DFT results

## Sr4Sb2Te (I-42d), light: 638, lifetime: 1, gap: HSE06, bands: semilocal
HSE06, with r2SCAN's spin-orbit correction results
calculated absorber band gap in the cell: 1.79 eV

## MgSe3Zn2 (Imm2), light: 450, lifetime: 1, gap: HSE06, bands: semilocal, shift: -0.1
HSE06, with r2SCAN's spin-orbit correction and a shift set by hand results
remark: with an input set by hand
calculated absorber band gap in the cell: 2.55 eV

## chalcopyrite copper aluminum diselenide, light: 450, lifetime: 1, gap: HSE06, bands: semilocal, shift: 0.34
HSE06, with r2SCAN's spin-orbit correction and a shift set by hand results
remark: with an input set by hand
calculated absorber band gap in the cell: 2.65 eV
experiment: band gap 2.7 eV (chalcopyrite, 298 K)

## chalcopyrite CdSiAs2 (I-42d), light: lamp, lifetime: 1, gap: G0W0, bands: semilocal
G₀W₀@r2SCAN, with r2SCAN's spin-orbit correction results
calculated absorber band gap in the cell: 1.44 eV
experiment: band gap 1.55 eV (chalcopyrite, 298 K, direct)

## PbCrO4 (P21/c), light: 405, lifetime: 1, gap: HSE06, bands: semilocal
HSE06, with r2SCAN's spin-orbit correction results
calculated absorber band gap in the cell: 2.90 eV
experiment: band gap 2.3 eV

## Cd3In4Se9 (C2), light: sun, lifetime: 1, gap: HSE06, bands: semilocal
HSE06, with r2SCAN's spin-orbit correction results
calculated absorber band gap in the cell: 1.57 eV